DFT results

| compound | system | theory | Mo-Si distance at the transition state (a bond that the reaction forms) [Å] | Si-H distance at the transition state (a bond that the reaction breaks) [Å] | Mo-Cl distance at the transition state (a bond that the reaction breaks) [Å] | lower bound on the transition state's imaginary frequency [cm-1] |
|---|---|---|---|---|---|---|
| Si(100)-(2×1), with one NH2 and one H on each dimer, and every NH2 on the same side of the row | reaction Si-H* + MoOCl4 → Si-MoOCl3* + HCl, 1.18 nm² cell | r2SCAN+rVV10 | 2.73 | 1.83 | 2.95 | 545 |